When Bi1 Co1 Ga1 O6 (No. 62) is calculated with r2SCAN+U+rVV10 (remark: the magnetic order is undecided), the maximum local moment m_max is 0.27 Bohr magnetons, the magnetic polarization J is 0.11 T and the energy gain of the FM state over the most stable alternative spin configuration is 0.0 meV per magnetic atom.
We ran DFT-r2SCAN on Fe1 Zr2 (No. 139) and found that its maximum local moment m_max is 1.92 Bohr magnetons, its magnetic polarization J is 0.30 T, its absolute value of the spin polarization at EF is 44 % and its energy gain of the FM state over the most stable alternative spin configuration is 10.8 meV per magnetic atom.
When Al1 Cu2 Fe1 Te4 (No. 115) is calculated with DFT-HSE06, the maximum local moment m_max is 3.70 Bohr magnetons and the magnetic polarization J is 0.00 T.
We ran DFT-r2SCAN on Ni3Tl2S2 (R-3m) (remark: the magnetic order is undecided) and found that its maximum local moment m_max is 0.13 Bohr magnetons, its magnetic polarization J is 0.04 T, its absolute value of the spin polarization at EF is 2 % and its energy gain of the FM state over the most stable alternative spin configuration is 1 meV per magnetic atom.
When Mn2 Ni1 Y2 (No. 64) is calculated with DFT-r2SCAN, the maximum local moment m_max is 3.59 Bohr magnetons, the magnetic polarization J is 0.70 T, the absolute value of the spin polarization at EF is 45 % and the energy gain of the FM state over the most stable alternative spin configuration is 17 meV per magnetic atom.
We ran DFT-r2SCAN on Rh5 V3 (No. 55) (remark: the magnetic order is undecided) and found that its maximum local moment m_max is 0.90 Bohr magnetons, its magnetic polarization J is 0.21 T, its absolute value of the spin polarization at EF is 16 % and its energy gain of the FM state over the most stable alternative spin configuration is 0.8 meV per magnetic atom.
When Co1 Cu1 Pb8 Pd8 Zr8 (No. 111) is calculated with DFT-r2SCAN, the maximum local moment m_max is 1.82 Bohr magnetons, the magnetic polarization J is 0.00 T, the absolute value of the spin polarization at EF is 0.00 % and the energy gain of the FM state over the most stable alternative spin configuration is -8.3 meV per magnetic atom.
When Cr3 Cs1 O8 (No. 164) is calculated with r2SCAN+U, the maximum local moment m_max is 2.28 Bohr magnetons, the magnetic polarization J is 0.00 T and the energy gain of the FM state over the most stable alternative spin configuration is -11.2 meV per magnetic atom.
When Ba8MgCr2TiRu4O24 (P4/mmm) is calculated with DFT-r2SCAN, the maximum local moment m_max is 2.22 Bohr magnetons, the magnetic polarization J is 0.14 T and the energy gain of the FM state over the most stable alternative spin configuration is -195 meV per magnetic atom.
When Hf1 Mo2 O6 (No. 4) is calculated with DFT-r2SCAN, the maximum local moment m_max is 0.51 Bohr magnetons, the magnetic polarization J is 0.00 T, the absolute value of the spin polarization at EF is 16 % and the energy gain of the FM state over the most stable alternative spin configuration is -35 meV per magnetic atom.
When Mn4 Nb1 P2 (No. 136) is calculated with DFT-r2SCAN, the maximum local moment m_max is 2.11 Bohr magnetons, the magnetic polarization J is 0.00 T, the absolute value of the spin polarization at EF is 0.00 % and the energy gain of the FM state over the most stable alternative spin configuration is -71 meV per magnetic atom.
We ran DFT-r2SCAN on Cu2 O5 Ti2 (No. 12) (remark: the magnetic order is undecided) and found that its maximum local moment m_max is 0.10 Bohr magnetons, its magnetic polarization J is 0.00 T and its absolute value of the spin polarization at EF is 0.00 %.
We ran r2SCAN+rVV10 on As4 Ga1 In1 Mn3 (No. 6) (remark: the magnetic order is undecided) and found that its maximum local moment m_max is 3.96 Bohr magnetons, its magnetic polarization J is 0.68 T, its absolute value of the spin polarization at EF is 10 % and its energy gain of the FM state over the most stable alternative spin configuration is 0.0 meV per magnetic atom.
When I5 V1 Y1 (No. 13) is calculated with r2SCAN+U+rVV10 (remark: the magnetic order is undecided), the maximum local moment m_max is 2.71 Bohr magnetons, the magnetic polarization J is 0.00 T and the energy gain of the FM state over the most stable alternative spin configuration is 0.0 meV per magnetic atom.
We ran DFT-r2SCAN on Mn4 Nb1 V1 (No. 1) (remark: the magnetic order is undecided) and found that its maximum local moment m_max is 3.06 Bohr magnetons, its magnetic polarization J is 0.13 T and its absolute value of the spin polarization at EF is 34 %.
We ran r2SCAN+rVV10 on C1 Co1 (No. 164) (remark: the magnetic order is undecided) and found that its maximum local moment m_max is 1.97 Bohr magnetons, its magnetic polarization J is 1.15 T, its absolute value of the spin polarization at EF is 41 % and its energy gain of the FM state over the most stable alternative spin configuration is 1 meV per magnetic atom.
We ran r2SCAN+U on Cl4 Ni1 Pd1 (No. 10) and found that its maximum local moment m_max is 1.68 Bohr magnetons, its magnetic polarization J is 0.00 T and its energy gain of the FM state over the most stable alternative spin configuration is -2 meV per magnetic atom.
When Ir1 Mn11 Pd6 (No. 25) is calculated with DFT-r2SCAN (remark: the magnetic order is undecided), the maximum local moment m_max is 4.05 Bohr magnetons, the magnetic polarization J is 0.17 T, the absolute value of the spin polarization at EF is 4 % and the energy gain of the FM state over the most stable alternative spin configuration is -267 meV per magnetic atom.
As measured, CrTe (P63/mmc) has an ordered moment of 2.45 μB (NiAs type, for Cr) and a saturation magnetisation of 0.31 T (hexagonal pyrrhotite structure, 298 K). When NiAs-type CrTe (P63/mmc) is calculated with DFT-r2SCAN, the maximum local moment m_max is 3.86 Bohr magnetons, the magnetic polarization J is 0.98 T, the absolute value of the spin polarization at EF is 100 % and the energy gain of the FM state over the most stable alternative spin configuration is 89 meV per magnetic atom.
We ran DFT-r2SCAN on S1 Ti2 (No. 189) (remark: the magnetic order is undecided) and found that its maximum local moment m_max is 0.15 Bohr magnetons, its magnetic polarization J is 0.07 T, its absolute value of the spin polarization at EF is 11 % and its energy gain of the FM state over the most stable alternative spin configuration is 1 meV per magnetic atom.
We ran r2SCAN+U on AuV3O6 (P2/m) (remark: the magnetic order is undecided) and found that its maximum local moment m_max is 1.45 Bohr magnetons, its magnetic polarization J is 0.00 T and its energy gain of the FM state over the most stable alternative spin configuration is -1 meV per magnetic atom.
When Li3 Ni2 O6 Ru1 (No. 5) is calculated with r2SCAN+U, the maximum local moment m_max is 1.68 Bohr magnetons, the magnetic polarization J is 0.00 T and the energy gain of the FM state over the most stable alternative spin configuration is -43 meV per magnetic atom.
We ran r2SCAN+U on Cu5 Mn1 O4 (No. 14) and found that its maximum local moment m_max is 3.40 Bohr magnetons, its magnetic polarization J is 0.00 T and its energy gain of the FM state over the most stable alternative spin configuration is -26 meV per magnetic atom.
When Mn5 N2 Zn1 (No. 65) is calculated with DFT-r2SCAN, the maximum local moment m_max is 3.18 Bohr magnetons, the magnetic polarization J is 0.00 T, the absolute value of the spin polarization at EF is 0.00 % and the energy gain of the FM state over the most stable alternative spin configuration is -77 meV per magnetic atom.